We ran HSE12s on a (010)-oriented Ag2SiTe3 surface [Cmc2_1, orthorhombic] (slab thickness = 7.6 Å) (remark: doubtful: it includes the strain energy of another functional's geometry) and found that its surface energy is 0.2 J m⁻².
We ran PBEsol on a (010)-oriented Al5Fe6Mn surface [Cmmm, orthorhombic] (slab thickness = 12.0 Å) and found that its surface energy is 2.3 J m⁻².
We ran HSE06 on a (100)-oriented Co2HfB2 surface [I4/mmm, tetragonal] (slab thickness = 3.4 Å) (remark: doubtful: it includes the strain energy of another functional's geometry) and found that its surface energy is 3.5 J m⁻².
When the (110) surface of Zr4CrZn3 [P4/mmm] (6.9 Å film) is calculated with PBEsol, the surface energy is 1.9 J m⁻².
We ran PBEsol on the (100) surface of FrLiZnPo2 [I-4m2] (6.8 Å film) and found that its surface energy is 0.3 J m⁻².
When the (10-10) surface of Mn3Ni [P63/mmc] (12.8 Å film) is calculated with PET-OMat-S (machine-learned potential), the surface energy is 2.6 J m⁻².
We ran vdW-DF-C09 on the (010) surface of HfAu5 [Cmmm] (12.0 Å film) (remark: doubtful: it includes the strain energy of another functional's geometry) and found that its surface energy is 1.6 J m⁻².
When a (110)-oriented TiZr4N5 surface [I4/m, tetragonal] (slab thickness = 10.0 Å) is calculated with HSE03 (remark: doubtful: it includes the strain energy of another functional's geometry), the surface energy is 2.3 J m⁻².